[SevenNet-l3i5 (machine-learned potential)] TiPtCu2 (P4/mmm): volume = 13.8 Å³/atom
[DFT (LDA)] TiRh7 (Fm-3m), +2% (001) biaxial strain: volume = 13.6 Å³/atom
[BEEF-vdW] Na2BrCl (Cmmm): volume = 34.3 Å³/atom
[r2SCAN0] Ag2Cu2TiTe4 (I-42m): volume = 26.8 Å³/atom
[Stillinger-Weber (force field)] CdZn5S4Se2 (P3m1): volume = 21.6 Å³/atom
[SevenNet-l3i5+D3(BJ) (machine-learned potential)] InAlO3 (Cmc21): volume = 12.3 Å³/atom
[DFT (r2SCAN)] RbCsAuBi (Ama2): volume = 42.4 Å³/atom
[MS0] FrRb3Se2 (P-4m2): volume = 46.2 Å³/atom